crystal; case; theory; remark; oxygen-17 quadrupolar coupling C_Q [MHz]
a-InGaZnO (In:Ga:Zn = 1:4:1); "O atom (bonded to 3 Ga; 3.43 Å from the defect) at interstitial H (charge +1; as a hydroxyl; nearest metals Ga at 2.4 Å, Ga at 2.4 Å, Ga at 2.8 Å, Zn at 3.0 Å and Ga at 3.1 Å)"; LAK on r²SCAN geometries; "such values missed their lab check; a learned potential made the glass"; 5.84